First-principles data

crystal	space group	system	theory	remark	largest ratio of power factor to scattering time at 300 K [×10¹⁰ W/(m K² s)]	largest ratio of power factor to scattering time at 600 K [×10¹⁰ W/(m K² s)]
hexagonal KLiBeF4 (potassium lithium beryllium fluoride)	P63	p-type carriers	HSE06 + SOC	The holes are so heavy that they may hop rather than move in bands, which the calculation assumes	13	12